Calculated properties

We ran DD-RSH-CAM on Y substituting for Ga in ZB GaAs and found that its distance from the Y atom to its nearest neighbour, As (charge 0) is 2.66 Å and its displacement of the Y atom from the lattice site (charge 0) is 0.28 Å.